First-principles data

Formula & Space group & Functional & Result \\
\hline
As3 Cs6 Ga1 & P2$_{1}$/m, monoclinic & r2SCAN+rVV10 & mean Bader charge (Cs) 0.66 e; mean Bader charge (Ga) 0.42 e; mean Bader charge (As) -1.47 e \\
Al1 Fe5 Mn2 & I4/mmm, tetragonal & r2SCAN & permittivity at 633 nm (ε1) -6.6; permittivity at 633 nm (ε2) 33 \\